Calculated properties

crystal	symmetry	case	theory	remark	result	measured
Zn2SnGeO6	R3, rhombohedral	-	DFT (PBE)	-	computed widest gap near the Fermi level 1.195 eV; computed gap between filled and empty levels 1.195 eV	-
Li3AlGa2O6	C2/m, monoclinic	-	DFT (PBEsol)	-	shortest distance between two atoms 1.853 Å	-
(1 0 0)-oriented PtPdGe2 surface	Pmn21, orthorhombic	7.3 Å film	DFT (PBE)	doubtful: it includes the strain energy of another functional's geometry	surface energy 1.23 J/m2	-
Hf2TiSnS8	Cm	sheet, 2 layers	DFT-LDA	-	electron effective mass 0.32 m_e	-
(0 1 0)-oriented ordered In0.2Ga0.8P surface	Cm, monoclinic	3.9 Å film	r2SCAN meta-GGA	-	electron affinity 3.62 eV	-
ordered Sc0.8In0.2N	R-3m, rhombohedral	-	DFT (PBEsol)	-	lattice constant a 3.194 Å; lattice constant c 38.80 Å	-
beta-tin Si	I41/amd	(110) surface, 6.7 Å film	SCC-DFTB (tight binding)	-	density of states within about 0.2 eV of the Fermi level 0.547 states/eV per atom	-
(11-20)-oriented ordered GaP0.5As0.5 surface	P3m1, trigonal	7.8 Å film	HSE06@PBE	-	ionization potential 5.72 eV	-
Al3AsP2	P3m1, trigonal	neutral missing Al atom (next to 3 As and 1 P), 24-atom cell, from the pure elements	DFT (PBEsol)	doubtful	formation energy 3.87 eV	-
HfIr3CoRh2As4	Pm, monoclinic	-	WC	-	density of states within about 0.4 eV of the Fermi level 0.569 states/eV per atom	-
PdCuSi2Ge2	R3m	-	r2SCAN+rVV10	-	density of states within about 0.4 eV of the Fermi level 0.303 states/eV per atom	-
2H-WTe2	P63/mmc	sheet, 4 layers	HSE06@PBE	doubtful: the step to a band edge, which was taken from another method's bands, may not hold here	computed band gap 1.31 eV	WTe2 (1T', 6-layer polytype): band gap = 0.06 eV (quantum spin Hall monolayer on bilayer graphene/6H-SiC, ARPES)